Mn substituting for Ni at the Σ3 (112)[1-10] symmetric tilt grain boundary in CsCl-type NiAl (2.49 solute atoms per nm²) was studied in PBEsol + Landauer transport (remark: the same calculation in r2SCAN missed its lab check on pure metals' clean boundaries; what a magnetic solute adds depends strongly on the functional; may not be converged), where its additional specific resistance due to the solute equals 0.219 fΩ m², its ASR (area-specific resistance) equals 0.500 fΩ m², its mean electron reflection probability equals 34.4 % and its area-normalised Landauer conductance, G/A equals 0.6891 ×10¹⁵ S/m². Cl at the (10-12)[1-210] symmetric tilt grain boundary in hcp Ru (sitting substitutionally on Ru positions, solute excess counted as 1.46 solute atoms per nm²) was studied in PBEsol + Landauer transport (remark: the same calculation in r2SCAN missed its lab check on pure metals' clean boundaries; may not be converged), where its additional specific resistance due to the solute equals 0.050 fΩ m², its ASR (area-specific resistance) equals 0.594 fΩ m², its mean electron reflection probability equals 50.7 % and its area-normalised Landauer conductance, G/A equals 0.8540 ×10¹⁵ S/m². Within r2SCAN + Landauer transport, F solute at the Cu Σ5(210)[001] STGB (fcc) (sitting substitutionally on Cu positions, solute excess counted as 1.17 solute atoms per nm²) (remark: this method missed its lab check on pure metals' clean boundaries) is found to have an additional specific resistance due to the solute of 0.113 fΩ m², an ASR (area-specific resistance) of 0.255 fΩ m², a mean electron reflection probability of 22.8 % and an area-normalised Landauer conductance, G/A of 0.8939 ×10¹⁵ S/m². Within PBEsol + Landauer transport, the S impurity in the coherent twin boundary (Σ3 [1-10](111) symmetric tilt) of FCC Ir (sitting substitutionally on Ir positions, solute excess counted as 3.12 solute atoms per nm²) (remark: the same calculation in r2SCAN missed its lab check on pure metals' clean boundaries; may not be converged) is found to have an additional specific resistance due to the solute of 0.296 fΩ m², an ASR (area-specific resistance) of 0.392 fΩ m², a mean electron reflection probability of 42.9 % and an area-normalised Landauer conductance, G/A of 1.092 ×10¹⁵ S/m². interstitial C at the asymmetric 40.5° grain boundary (5 -14 3)/(-5 -13 6) (Σ23) in bcc Mo (site ranked 1 of 82 from the most stable by a learned potential, 0.66 solute atoms per nm²) was studied in LAK + Landauer transport (remark: the same calculation in r2SCAN missed its lab check on pure metals' clean boundaries), where its additional specific resistance due to the solute equals 0.031 fΩ m², its ASR (area-specific resistance) equals 1.01 fΩ m², its mean reflection coefficient for electrons arriving from the (5 -14 3) grain equals 54.5 %, its mean reflection coefficient for electrons arriving from the (-5 -13 6) grain equals 53.7 % and its area-normalised Landauer conductance, G/A equals 0.5377 ×10¹⁵ S/m². Within LAK + Landauer transport, interstitial F at the (101) twin boundary in C54 TiSi2 (2.49 solute atoms per nm², with a the shortest axis and c the longest) (remark: the same calculation in r2SCAN missed its lab check on pure metals' clean boundaries; may not be converged) is found to have an additional specific resistance due to the solute of 0.529 fΩ m², an ASR (area-specific resistance) of 1.49 fΩ m², a mean electron reflection probability of 49.2 % and an area-normalised Landauer conductance, G/A of 0.3291 ×10¹⁵ S/m². Within LAK + Landauer transport, interstitial H at the Σ11 (113)[1-10] symmetric tilt grain boundary in L12 Al3Sc (with 1.81 solute atoms per square nanometre) (remark: the same calculation in r2SCAN missed its lab check on pure metals' clean boundaries; may not be converged) is found to have an additional specific resistance due to the solute of -0.43 fΩ m², an ASR (area-specific resistance) of 1.35 fΩ m², a mean electron reflection probability of 43.5 % and an area-normalised Landauer conductance, G/A of 0.3225 ×10¹⁵ S/m². oxygen interstitial impurity at the Σ75 asymmetric boundary in bcc tungsten ((3 -4 0)/(2 -11 10), 52.2° misorientation) (ML-potential energy ranking 38 of 117 (1 = lowest energy), solute loading 0.66 atoms per nm²) was studied in r2SCAN + Landauer transport (remark: this method missed its lab check on pure metals' clean boundaries), where its additional specific resistance due to the solute equals 0.080 fΩ m², its ASR (area-specific resistance) equals 1.70 fΩ m², its mean reflection coefficient for electrons arriving from the (3 -4 0) grain equals 57.9 %, its mean reflection coefficient for electrons arriving from the (2 -11 10) grain equals 58.3 % and its area-normalised Landauer conductance, G/A equals 0.3416 ×10¹⁵ S/m². Ag at the Σ5 (210)[001] symmetric tilt grain boundary in fcc Rh (substituting for Rh, 1.24 solute atoms per nm²) was studied in LAK + Landauer transport (remark: the same calculation in r2SCAN missed its lab check on pure metals' clean boundaries; may not be converged), where its additional specific resistance due to the solute equals 0.046 fΩ m², its ASR (area-specific resistance) equals 0.347 fΩ m², its mean electron reflection probability equals 45.1 % and its area-normalised Landauer conductance, G/A equals 1.300 ×10¹⁵ S/m². Within r2SCAN + Landauer transport, Σ3 (111)[1-10] symmetric tilt grain boundary of CsCl-structured RuAl with substitutional Cu on Al sites (with 3.24 solute atoms per square nanometre) (remark: this method missed its lab check on pure metals' clean boundaries; may not be converged) is found to have an additional specific resistance due to the solute of -0.22 fΩ m², an ASR (area-specific resistance) of 1.28 fΩ m², a mean electron reflection probability of 64.0 % and an area-normalised Landauer conductance, G/A of 0.4999 ×10¹⁵ S/m². Ti at the Σ11 (113) symmetric tilt boundary about [1-10] in fcc Al (sitting substitutionally on Al positions, solute excess counted as 2.52 solute atoms per nm²) was studied in PBEsol + Landauer transport (remark: the same calculation in r2SCAN missed its lab check on pure metals' clean boundaries; may not be converged), where its additional specific resistance due to the solute equals 0.258 fΩ m², its ASR (area-specific resistance) equals 0.548 fΩ m², its mean electron reflection probability equals 45.4 % and its area-normalised Landauer conductance, G/A equals 0.8276 ×10¹⁵ S/m². interstitial N at the (110) twin boundary in MnP-type NiSi (2.94 solute atoms per nm²) was studied in PBEsol + Landauer transport (remark: the same calculation in r2SCAN missed its lab check on pure metals' clean boundaries), where its additional specific resistance due to the solute equals 0.63 fΩ m², its ASR (area-specific resistance) equals 1.78 fΩ m², its mean electron reflection probability equals 52.3 % and its area-normalised Landauer conductance, G/A equals 0.2942 ×10¹⁵ S/m².